Calculated properties

Formula  Space group  Case  Theory  Remark  Result
monoclinic Hg2Zn6SeSTe6  Cm, monoclinic  -  N12  -  theoretical band gap Eg 0.3 eV
tetragonal RuPtNi2  P4/mmm, tetragonal  (110)-oriented surface, 5.6 Å film  PET-OMat-S (machine-learned potential)  -  specific surface energy 2.4 J/m²
tetragonal Hg4SSeTe2  I-42m, tetragonal  neutral missing Te atom, 32-atom cell  r2SCAN meta-GGA  -  average outward movement of the atoms coordinating the defect site -0.652 Å; maximum atomic displacement in the host lattice 0.657 Å
hexagonal WRh3  P63/mmc, hexagonal  Cd replacing Rh, 1 in 18  WC  -  density of states N(E) averaged over approximately EF ± 0.4 eV 0.707 states/eV per atom
tetragonal NaAlSe2  I-42d, tetragonal  (110)-oriented surface, 4.7 Å film  G0W0+BSE  -  binding energy E_bind of the lowest momentum-direct exciton 1.584 eV; optical gap (lowest bright exciton) 4.344 eV
tetragonal RuRh2Pt  I4/mmm, tetragonal  (100)-oriented surface, 3.8 Å film  r2SCAN meta-GGA  -  work function Φ 5.3 eV
LiH2N  -  neutral missing H atom in a sheet, 48-atom cell  r2SCAN meta-GGA  -  ionization energy 4.6 eV
rhombohedral Ca4Pd2Au  R-3m, rhombohedral  -  OFR2  -  density of states N(E) averaged over approximately EF ± 0.4 eV 0.506 states/eV per atom
Fe3Pt4Ni2  C2/m  (100) surface, 11.8 Å film  HSE06 hybrid DFT  doubtful: the result may have an error that comes from the set-up or the analysis  maximum local spin moment 3.653 μB
monoclinic AuCuSeS3  P21/m, monoclinic  (001)-oriented surface, 22.9 Å film  r2SCAN meta-GGA  -  specific surface energy 0.3 J/m²
orthorhombic Zr5Al2Sb  Fmmm, orthorhombic  neutral missing Zr atom (14-fold site), 32-atom cell  r2SCAN meta-GGA  -  average outward movement of the atoms coordinating the defect site 0.002 Å; maximum atomic displacement in the host lattice 0.074 Å
rhombohedral Al4Nb3C6  R-3m, rhombohedral  neutral Al on the Nb site (site 1 of 2), 52-atom cell  DFT (PBEsol)  -  density of states N(E) averaged over approximately EF ± 0.4 eV 0.234 states/eV per atom
HT-TiPtGe  -  -  PET-MAD-S 1.6 (machine-learned potential)  -  VRH shear modulus G 68.00 GPa; isotropic Young's modulus in the Voigt–Reuss–Hill (VRH) scheme 180.0 GPa; Voigt-Reuss-Hill Poisson ratio ν_VRH 0.324; longitudinal sound speed in the polycrystalline material 4.833 km/s; isotropic aggregate VS 2.467 km/s; Debye temperature ΘD from the average sound velocity 329.1 K
tetragonal TaRu3IrCo3  P-4m2, tetragonal  neutral missing Co atom (next to 4 Co, 4 Ir and 4 Ru), 32-atom cell  vdW-DF3-opt2  -  density of states N(E) averaged over approximately EF ± 0.4 eV 1.179 states/eV per atom
Y6NiBr10  P-1  (001) surface, 8.3 Å film  r²SCAN+rVV10  -  electron affinity (EA) 3.2 eV
tetragonal Hf2VC3  I4/mmm, tetragonal  -  r²SCAN+SOC  -  average volume per atom 11 Å3/atom
LaPdPb  P31m  Mg substituting for Pb, 1 in 9  r2SCAN meta-GGA  -  lattice parameter a 7.828 Å; c-axis length 4.219 Å; mean distance between the dopant and its 4 nearest neighbours 2.883 Å; atomic volume change ΔΩ/Ω0 -0.477 %
SiN2  Pa-3  Ru substituting for Si, 6.25% Ru  r2SCAN meta-GGA  doubtful  maximum local spin moment 1.205 μB
Bi2SbGaTe6  -  2D slab  HSEsol  -  theoretical HOMO-LUMO gap 0.588 eV
Ti3Sn  Cmcm  -  r²SCAN+D3(BJ)  -  density of states N(E) averaged over approximately EF ± 0.2 eV 0.852 states/eV per atom
tetragonal Cd2Hg2SeTe3  P-4m2, tetragonal  Ag replacing Hg, 1 in 8  HSE06 hybrid DFT  -  theoretical largest gap near EF 0.508 eV; theoretical HOMO-LUMO gap 0.000 eV
monoclinic AuCuTeSe3  P21/m, monoclinic  Nb replacing Te, 1 in 4  HSE06 hybrid DFT  doubtful: it includes the strain energy of another functional's geometry  substitution energy E_sub 2.3 eV
LaAu2ZnGa  I-4m2  (100) surface, 8.6 Å film  HSE06 hybrid DFT  -  theoretical band gap Eg 0.0 eV
triclinic BaAs2Te2Se6  P-1, triclinic  -  r²SCAN+SOC  -  theoretical direct gap Eg,dir 1.061 eV
monoclinic In2AsSb  C2/m, monoclinic  (100)-oriented surface, 13.5 Å film  MS-PBEl  doubtful: it includes the strain energy of another functional's geometry  specific surface energy 0.6 J/m²
orthorhombic In3AlPAs3  Pmm2, orthorhombic  Hg replacing Al, 1 in 4  PBEsol+D3  doubtful: it includes the strain energy of another functional's geometry  substitution energy E_sub 1.5 eV
Bi2Sb4Te9  P3m1  Pb substituting for Sb (site 2 of 4), 1 in 12  r²SCAN+D3(BJ)  -  lattice parameter a 4.316 Å; c-axis length 31.19 Å; mean distance between the dopant and its 6 nearest neighbours 3.207 Å; atomic volume change ΔΩ/Ω0 -0.071 %
InGa4Al3N8  Cm  neutral Al vacancy (site 2 of 3), 32-atom cell, from the pure elements  r2SCAN meta-GGA  -  formation enthalpy 9.2 eV
monoclinic Sr2CaZn9  C2/m, monoclinic  -  HSE06 hybrid DFT  -  theoretical band gap Eg 0.0 eV
hexagonal Mg3RhPd2Ga3  P-62m, hexagonal  -  HSE06 hybrid DFT  -  density of states N(E) averaged over approximately EF ± 0.4 eV 0.300 states/eV per atom
orthorhombic SrYCuS3  Cmcm, orthorhombic  As replacing S (5-fold site), 1 in 18  PET-MAD-S 1.6+D3(BJ) (machine-learned potential)  -  substitution energy E_sub 2.8 eV
RbCuMnTe2  F222  -  r2SCAN meta-GGA  -  total magnetic moment per atom 1.0 μB/atom